| Crystal | Space group | Case | Functional | Remark | Principal ¹¹⁹Sn hyperfine value (smallest in size) [MHz] | Principal ¹¹⁹Sn hyperfine value (middle in size) [MHz] | Principal ¹¹⁹Sn hyperfine value (largest in size) [MHz] |
|---|---|---|---|---|---|---|---|
| rutile tin dioxide | P42/mnm | N on the O site complexed with N on the O site, charge +2, spin 1, about C1 symmetry, nucleus: Sn with 6 O at 2.04 to 2.07 Å, 4.58 Å from the atom with the most spin | HSE06 | the isotropic part lacks core polarization | 13.2 | 13.7 | 14.9 |